* W2Mo (Fmmm), (010) surface, 6.8 Å film: DFT (PBE) mean nearest-neighbour distance 2.693 Å, slab thickness between the outermost nuclei 4.353 Å, closest atom–atom distance 2.693 Å
* SiO2, (110) surface slab, ca. 12 Å thick, outermost oxygen exchanged for selenium: DFT (PBE) mean nearest-neighbour distance 1.826 Å, height difference Δz between the highest and lowest atoms 13.26 Å, nearest-neighbour distance from a substitution site to the rest of the slab 2.401 Å